Calculated properties

Cadmium on the bismuth site (Cd_Bi) in Y₃Sc₃RuBi₂ (P31m, #157) (1 of 6 replaced) was studied in r²SCAN, where its ΔE_sub equals 1.82 eV.
Within GGA-PBEsol, Ti₆WO₁₂ (R3̄, #148) is found to have a theoretical band-gap energy of 0.00 eV.
Neutral cadmium on the tellurium site (Cd_Te) in Cd₃S₂Te (P6₃mc, #186) (simulation box of 48 atoms) was studied in LDA (remark: doubtful), where its net spin magnetisation per cell equals 0.000 μ_B.
Phosphorus on the silicon site (P_Si) (site 1 of 10) in ordered Ge₀.₅Si₆.₅C (Cm, #8) (1 of 26 replaced) was studied in MGGAC, where its density of states N(E) averaged over approximately EF ± 0.4 eV equals 0.102 states/eV per atom.
The (101̄0) surface of Zn₆S₅Se (P31m, #157) (17.2 Å thick layer) was studied in HSE, where its E_vac − E_CBM equals 3.28 eV.
Within rVV10, neutral selenium on the tin site (Se_Sn) in YSnSe₂O (P4/nmm, #129) (simulation box of 30 atoms) (remark: doubtful) is found to have a density of states N(E) averaged over approximately EF ± 0.4 eV of 0.231 states/eV per atom.
Within MVS, the (110) surface of TaPt2 (Immm) (11.4 Å film) is found to have a theoretical band-gap energy of 0.00 eV.
Cobalt on the rhodium site (Co_Rh) in V₂WRh (P4/mmm, #123) (1 of 8 replaced) was studied in r²SCAN, where its lattice parameter along the a axis equals 3.040 Å, its c equals 6.043 Å, its mean distance between the dopant and its 8 nearest neighbours equals 2.616 Å and its relative change in mean atomic volume equals -0.357 %.